Computed values

hydroxylated α-cristobalite SiO2(101) (single silanols, 4.9 OH/nm²), band of the antisymmetric Si-O stretch of O bonded to two Si (one mode per cell) at the reacting site after the step O-H* + SiMe3(OEt) → O-SiMe2(OEt)* + CH4, 1.6 nm² cell by r2SCAN+rVV10 (remark: such values missed their lab check in r2SCAN+rVV10; the product may have lower forms) → harmonic wavenumber 1192 cm-1, harmonic wavenumber with D in place of H 1192 cm-1
(0001)-oriented β-Si3N4 with 6.0 NH2 and 6.0 NH surface species per nm², band of the antisymmetric C-H stretch of CH3 bonded to C (2 modes per cell) at the reacting site after the step N-Hf(NH2)(NEtMe)2* + NH3 → N-Hf(NH2)2(NEtMe)* + HNEtMe (earlier: Hf(NEtMe)4 binds at N-H and loses NEtMe as HNEtMe, then NH3 replaces the grafted group's NEtMe with NH2, releasing HNEtMe), 1.5 nm² cell by PBEsol (remark: such values missed their lab check in r2SCAN+rVV10; the product may have lower forms) → harmonic wavenumber (intensity-weighted mean) 3021 cm-1
hydroxylated monoclinic ZrO2(-111), with 4.5 bridging OH per nm², band of the Hf-O stretch of O bonded to Hf and three Zr (mixed with the Zr-O stretch of O bonded to Hf and three Zr; Zr-O stretch of O bonded to Hf and Zr; one mode per cell) at the reacting site before the step O-HfCl3* + H2O → O-HfCl2(OH)* + HCl (earlier: HfCl4 binds at O-H and loses Cl as HCl), 1.3 nm² cell by r2SCAN+rVV10 (remark: such values missed their lab check in r2SCAN+rVV10; less sure, as it couples to atoms that were held) → harmonic wavenumber 530 cm-1, harmonic wavenumber with D in place of H 533 cm-1
bare Mo(110), band of the Mo-C stretch of CH3 bonded to Mo and Si (mixed with the skeletal bend at Si bonded to three C and three Mo; symmetric Mo-Si stretch of Si bonded to three C and three Mo; one mode per cell) at the reacting site before the step Cl* + SiMe3* → SiMe3Cl (earlier: SiMe3Cl dissociates at its bond to Cl), 1.1 nm² cell by PBEsol (remark: such values missed their lab check in r2SCAN+rVV10) → harmonic wavenumber 330 cm-1
bare Si(001)-2×1, band of the Si-Ge stretch of GeH2 bonded to C and Si (mixed with the motion of the slab's own bonds; rock of GeH2 bonded to C and Si; one mode per cell) at the reacting site after the step GeH3CH3(g) → GeH2CH3* + H* (at the two atoms of one dimer (bare Si and bare Si)), 2.4 nm² cell by r2SCAN+rVV10 (remark: the product may have lower forms; less sure, as it couples to atoms that were held) → harmonic wavenumber 403 cm-1
zinc-blende GaAs (F-43m), O on As's site next to interstitial H, charge +2, Cs symmetry, local vibrational mode: the highest of 5, mainly a stretch of O-H by r²SCAN → harmonic wavenumber 3602 cm-1, harmonic wavenumber (64-site cell, one k-point) 3610 cm-1, harmonic wavenumber (D in place of the defect's H) 2621 cm-1, harmonic wavenumber (¹⁸O in place of ¹⁶O at the defect's O) 3590 cm-1
wurtzite GaN (P63mc), Na on Ga's site, charge 0, Cs but nearly C3v symmetry, local vibrational mode: the highest of 4, mainly a stretch of N-Na, in a phonon gap by HSE06 at r2SCAN's lattice (remark: its lab check passed, but had no case like this) → harmonic wavenumber 511 cm-1
pristine Cu(111) slab, band of the antisymmetric Mo-Cl stretch of Cl bonded to Cu and Mo (one mode per cell) at the reacting site after the step MoO2Cl2 → MoOCl2* + O*, 0.9 nm² cell by rev-vdW-DF2 (remark: such values missed their lab check in r2SCAN+rVV10; the product may have lower forms) → harmonic wavenumber 363 cm-1
diamond-cubic Ge (Fd-3m), S on Ge's site next to interstitial O, at the measured lattice, charge +2, Cs symmetry, local vibrational mode: the highest of 3, an asymmetric Ge-O-Ge stretch by r²SCAN → harmonic wavenumber 839 cm-1, harmonic wavenumber (64-site cell, one k-point) 857 cm-1, harmonic wavenumber (¹⁸O in place of ¹⁶O at the defect's O) 796 cm-1
hafnium(IV) silicate (I41/amd, tetragonal), boron–silicon complex (B_Si–Si_Hf), charge -2, Cs symmetry, local vibrational mode: the 3rd highest of 3, in a phonon gap by PBEsol at r2SCAN's lattice (remark: its lab check passed, but had no case like this) → harmonic wavenumber 767 cm-1
hafnium(IV) oxide (Pca21, orthorhombic), silicon–strontium complex (Si_Hf–Sr_Hf), charge -2, C1 symmetry, local vibrational mode: the 3rd highest of 3, mainly a stretch of O-Si by RPBE at r2SCAN's lattice (remark: its lab check passed, but had no case like this; may lie within the host's longitudinal optical band) → harmonic wavenumber 795 cm-1
theta-aluminum(III) oxide (C2/m, monoclinic), hafnium–hydrogen complex (Hf_Al–H_i), charge 0, Cs symmetry, local vibrational mode: the highest of 3 by PBEsol at r2SCAN's lattice → harmonic wavenumber (100-site cell, one k-point) 1659 cm-1
zinc-blende InP (F-43m), Be on In's site next to N on P's site, charge +2, Cs symmetry, local vibrational mode: the 9th highest of 9 found about its light atoms, in a phonon gap by r²SCAN (remark: its lab check passed, but had no case like this) → harmonic wavenumber 194 cm-1, harmonic wavenumber (¹⁵N in place of ¹⁴N at the defect's N) 191 cm-1
Ru(0001)-(2×2)-O (hcp hollow, 1/4 ML), band of the C-H stretch of CH2 bonded to C and Ru (the higher in wavenumber of 2 such; one mode per cell) at the reacting site after the step Pt(MeCp)Me3 → C9H15Pt* + H* (Pt(MeCp)Me3 dissociates at a C-H bond of the ring's methyl), 1.0 nm² cell by r2SCAN+rVV10 (remark: such values missed their lab check in r2SCAN+rVV10; the product may have lower forms) → harmonic wavenumber 3063 cm-1, anharmonic wavenumber (Morse estimate) 2928 cm-1, harmonic wavenumber with D in place of H 2263 cm-1
hexagonal lanthanum sesquioxide (P-3m1, trigonal), aluminum–germanium complex (Al_La–Ge_La), charge -1, C1 but nearly Cs symmetry, local vibrational mode: the highest of 4, mainly a stretch of O-Al by HSE06 at r2SCAN's lattice (remark: its lab check passed, but had no case like this) → harmonic wavenumber 716 cm-1
c-diindium trioxide, aluminum–molybdenum complex (Al_In–Mo_In), charge +3, C1 symmetry, local vibrational mode: the 3rd highest of 3 found about its light atoms, mostly of atoms other than the defect's Al, in a phonon gap by r²SCAN (remark: its lab check passed, but had no case like this; the structure may be metastable in r2SCAN; further local modes may be missing; may lie within the host's longitudinal optical band) → harmonic wavenumber 270 cm-1
cubic Y2O3 (Ia-3), vacancy of O next to interstitial H, charge +1, C1 symmetry, local vibrational mode: the highest of 3 by HSE06 at r2SCAN's lattice (remark: the H fills the vacancy) → harmonic wavenumber 1082 cm-1
4H-carborundum (P63mc, hexagonal), boron–chlorine complex (B_C–Cl_C), 4H polytype, charge -1, C1 symmetry, local vibrational mode: the only one, mainly a stretch of Si-B by PBEsol at r2SCAN's lattice (remark: may lie within the host's longitudinal optical band) → harmonic wavenumber 961 cm-1
pristine Al(111) slab, band of the C-H stretch of CH3 bonded to N (mixed with the antisymmetric C-H stretch of CH3 bonded to N; the higher in wavenumber of 2 such; 2 modes per cell) at the reacting site after the step SiMe3(NMe2) → SiMe3* + NMe2*, 1.1 nm² cell by PBEsol (remark: such values missed their lab check in r2SCAN+rVV10; the product may have lower forms) → harmonic wavenumber (intensity-weighted mean) 2887 cm-1
bare Ir(111), band of the rock of CH3 bonded to Si (mixed with the antisymmetric Si-C stretch of CH3 bonded to Si; the 2nd highest in wavenumber of 3 such; 2 modes per cell) at the reacting site before the step SiMe3* → SiMe2* + Me* (earlier: SiMe3(NMe2) dissociates at its bond to NMe2), 1.0 nm² cell by PBEsol (remark: such values missed their lab check in r2SCAN+rVV10) → harmonic wavenumber (intensity-weighted mean) 697 cm-1
aluminium nitride, calcium–silicon complex (Ca_Al–Si_Al), charge +1, C1 symmetry, local vibrational mode: the only one, mainly a stretch of N-Si by r²SCAN (remark: may lie within the host's longitudinal optical band) → harmonic wavenumber 917 cm-1, harmonic wavenumber (³⁰Si in place of ²⁸Si at the defect's Si) 912 cm-1